Simulation summary

compound  symmetry  system  method  remark  extrinsic diffusion activation energy (fixed vacancy concentration) [eV]
Mo-Al compound Mo3Al  Pm-3n, No. 223  vacancy-mediated migration of Li, on Mo's site, paired with a vacancy of Mo  PBEsol on r²SCAN geometries  the same calculation in r2SCAN missed its lab check; an upper bound  2.65